Computed values

1. GaAs (gallium monoarsenide), (B(Ga)–H(i)) defect complex, charge +1, atom: As with 1 H at 1.54 Å, 1 B at 2.14 Å and 2 Ga at 2.53 Å, 1.5 Å from the defect: r²SCAN ΔSCF (remark: such values missed their lab check; one k-point can split like atoms by about 0.3 eV) As 3d core-level shift relative to the perfect crystal 1.11 eV, initial-state As 3d binding-energy shift with respect to the pristine crystal 1.02 eV, final-state term of the As 3d CLS (referenced to the defect-free bulk) 0.09 eV
2. overlayer of Al2O3 on (001)-oriented In0.5Ga0.5As terminated by arsenic atoms, As atom (bonded to 1 Ga at 2.49 Å, 1 As at 2.50 Å and 1 In at 2.63 Å; 0.0 Å from the defect's centre; 1.0 Å into the In0.5Ga0.5As from the interface) at an As dangling bond (backed by one As, one Ga and one In) (charge -1; 1.0 Å into the In0.5Ga0.5As from the interface) in a stack: PBEsol ΔSCF on HSE06 geometries (remark: atoms' shifts narrowly missed their lab check; one small model of the interface; the alloy is an ordered stand-in) change in the same atom's As 3d binding energy on introducing the defect -1.04 eV, ΔEB^initial(As 3d) vs. the same atom without the defect -0.84 eV, final-state component of the As 3d CLS vs. the same atom in the defect-free cell -0.20 eV
3. α-quartz SiO2 (P3221), As on O's site, charge -1, atom: As with 2 Si at 2.18 to 2.19 Å, part of the defect: HSE06 ΔSCF on r²SCAN geometries (remark: such values missed their lab check) As 3d core-level binding energy shift relative to substitutional As on the Si site in charge state +1 -9.16 eV
4. CuAu-type In0.5Ga0.5As, Si(Ga), In and Ga in alternate (001) planes (the real alloy is mostly random), charge +1, atom: As with 1 Si at 2.40 Å, 1 Ga at 2.53 Å and 2 In at 2.66 Å, 2.4 Å from the defect: PBEsol ΔSCF on r²SCAN geometries (remark: such values missed their lab check; one k-point can split like atoms by about 0.3 eV) As 3d core-level shift relative to the perfect crystal 0.47 eV